Calculated properties

With r2SCAN+rVV10, we obtain for L12 Pd3Cr (-1% uniaxial strain along [001]) a volume per atom of 14.5 Å³/atom.
Calculations on gamma-AlTi (space group No. 123) (-3% uniaxial strain along [001]) with r2SCAN+rVV10 yield a volume per atom of 15.8 Å³/atom.
Calculations on Sn3Ga3AuCu2Zr3 (space group No. 2) with r²SCAN yield a volume per atom of 18.3 Å³/atom.
With r²SCAN, we obtain for Ga6Sb3Se2S (space group No. 12) a volume per atom of 21.7 Å³/atom.
Calculations on Al5PtMoTi (space group No. 25) with PBEsol yield a volume per atom of 15.0 Å³/atom.
Calculations on B3P2Sb (space group No. 156) (-1.5% biaxial strain in the (0001) plane) with AM05 yield a volume per atom of 13.2 Å³/atom.
With PET-MAD-S 1.6 (machine-learned potential), we obtain for VCuAuAgTe4 (space group No. 16) a volume per atom of 29.6 Å³/atom.
Calculations on Cd2SnCs2Te4 (space group No. 12) with PET-OMat-S (machine-learned potential) yield a volume per atom of 40.0 Å³/atom.
Calculations on BeZnSe2 (space group No. 122) with r2SCAN+D3(BJ)-ATM yield a volume per atom of 19.5 Å³/atom.
With HSE06, we obtain for Ti2TaAl3 (space group Cmmm) a volume per atom of 16.1 Å³/atom.
With rev-vdW-DF2, we obtain for Al3WTi2 (space group No. 65) a volume per atom of 15.7 Å³/atom.
Calculations on Zn2PtBaSi (space group No. 107) with PBEsol yield a volume per atom of 20.0 Å³/atom.
With PBEsol, we obtain for Cd3S2Te (space group No. 119) a volume per atom of 27.6 Å³/atom.
Calculations on GeSn2Te2Se (space group C2) with PET-OMat-S (machine-learned potential) yield a volume per atom of 30.1 Å³/atom.
With r²SCAN, we obtain for AlGaCu2S4 (space group No. 121) a volume per atom of 18.4 Å³/atom.
Calculations on PbZnAg2Te4 (space group No. 121) (at 4 GPa) with PBEsol yield a volume per atom of 29.7 Å³/atom.